Calculated properties

Crystal, Space group, System, Method, Remark, Change of the net moment by a vacancy [μB]
perovskite CaFeO3, Pnma, neutral vacancy on the O sublattice, r²SCAN+U, -, 2
Rh3GaSb, P4/nmm, neutral vacancy on the Rh sublattice, r2SCAN, -, 0.00
RuTeS, P2_1/c, neutral vacancy on the Te sublattice, r²SCAN+rVV10, -, 0.00
Y2Co3Si6, P-3m1, neutral vacancy on the Co sublattice, r2SCAN, -, 0.00
Zr11SnN16, Pm, neutral N vacancy, r2SCAN, -, 0.00
LaPdPt2, R-3m, neutral Pd vacancy, PBEsol, -, 0.00
Pr2Pd2O7, Fd-3m, neutral vacancy on the O sublattice, r2SCAN, 4f moments left out, 0.00
PbIn6Hf(BO3)8, R-3, neutral vacancy on the O sublattice, r2SCAN, -, 0.00
fergusonite LuNbO4, C2/c, neutral Nb vacancy, r2SCAN, -, 1
Zn20Si20AsN39, P1, neutral vacancy on the Zn sublattice, r2SCAN, -, 0.00
Tl3Sc5O12, P1, neutral vacancy on the O sublattice, r2SCAN, -, 0.00
Sc6RuSb2, P-62m, neutral vacancy on the Sb sublattice, r2SCAN, -, -1.82
KAcTe2, Fd-3m, neutral vacancy on the Te sublattice, r²SCAN+rVV10, -, 0.90
Li8Hf7N12, C2/m, neutral N vacancy, r2SCAN, -, 0.00
In2Si2O5, Fm-3m, neutral vacancy on the In sublattice, r2SCAN, -, 0.00
Te2Se, P6_3mc, neutral vacancy on the Te sublattice, r²SCAN+rVV10, -, 0.00